Task: estimate the rigid-ion Morse (force field) result for BaSrZr2O6 (Pmm2) (-1.5% uniaxial strain along [010]) (remark: doubtful).
Answer: energy relative to the unstrained structure 3.959 meV/atom and uniaxial normal stress (compression negative) -5.964 GPa

Measurements on SrO (Fm-3m) find a smallest direct gap of 5.79 eV (NaCl structure, 2 K, at X).
Task: estimate the DFT (r2SCAN) result for NaCl-type SrO.
Answer: calculated Eg^dir 3.847 eV

Q: What does PBE+D3(BJ) give for Al2NP (R3m) (+1.12% shear strain between [0001] and [1-100])?
A: The calculated energy band gap is 0.00 eV.

Task: estimate the DFT-PBEsol result for NaBiTe2 (P4/mmm).
Answer: formation energy from the elements -0.40 eV/atom

Q: What does r²SCAN+rVV10 give for W3MoSe4Te4 (Pm) (+3.6% shear strain between [001] and [010])?
A: The energy relative to the unstrained structure is 1.351 meV/atom and the σ_shear is 0.485 GPa.

Q: What does SevenNet-0 (machine-learned potential) give for Pt10Zn3Sn3 (Amm2) (+2.4% biaxial strain in the (100) plane, other dimensions held)?
A: The energy relative to the unstrained structure is 17.13 meV/atom and the mean biaxial stress (tension positive) is 6.295 GPa.

Q: What does DFT-PBE give for Ge2HfZrO6 (P4/mmm)?
A: The calculated energy band gap is 1.37 eV.

Task: estimate the rev-vdW-DF2 result for BaMnAsCl (Cm) (+3.6% biaxial strain in the (001) plane, other dimensions held).
Answer: average distance from each atom to its closest neighbor 2.713 Å, shortest bond length from As to its first coordination sphere 2.633 Å and longest As bond length in the first coordination shell 2.702 Å

Task: estimate the DFT-PBEsol result for LuScTa2O8 (P2) (-1.5% biaxial strain in the (001) plane).
Answer: energy relative to the unstrained structure 5.219 meV/atom and mean biaxial stress (tension positive) -4.459 GPa

Task: estimate the HSE06@PBE result for GeCSi2O8 (C2).
Answer: calculated Eg^dir 6.478 eV

Q: What does DFT (r2SCAN) give for Ir4SiGe3 (R3)?
A: The frequency of the lowest Γ-point optical mode (negative values denote imaginary frequencies) is 88.54 cm^-1.

Q: What does DFT-PBE give for Ni4B3 (C2/c) (+2% biaxial strain in the (100) plane)?
A: The average DOS within approximately ±0.4 eV of the Fermi level is 0.446 states/eV per atom, the energy relative to the unstrained structure is 6.447 meV/atom and the mean biaxial stress (tension positive) is 5.996 GPa.

In the lab, SrTiO3 (Pm-3m) shows a band gap of 3.1 eV (perovskite, indirect).
Task: estimate the PBE0 result for cubic SrTiO3 (Pm-3m).
Answer: calculated energy band gap 4.10 eV

As measured, unstrained HfO2 (monoclinic, P21/c) has a band gap of 5.8 eV.
Task: estimate the HSE06@PBE result for monoclinic HfO2 (P21/c) (-2% uniaxial strain along [001]).
Answer: calculated energy band gap 6.02 eV

Q: What does DFT-PBEsol give for Hf2Ge (I4/mcm) (+1.5% biaxial strain in the (100) plane)?
A: The average DOS within approximately ±0.2 eV of the Fermi level is 0.420 states/eV per atom, the energy relative to the unstrained structure is 7.518 meV/atom and the mean biaxial stress (tension positive) is 4.190 GPa.

Task: estimate the PW91 result for RuCoNiAl (F-43m).
Answer: net magnetization 0.51 μB/atom